nitrogen substituted for oxygen near the interface of amorphous Al2O3 with the (001) face of bixbyite In2O3, site in bixbyite In2O3, depth 2.5 Å, origin at interface 1; HISS (remark: one site in one model; shallow levels aren't counted; includes a wider rearrangement of the stack; a more oxidized form may be more stable); q_stable (EF = E_VBM of bixbyite In2O3): 5 e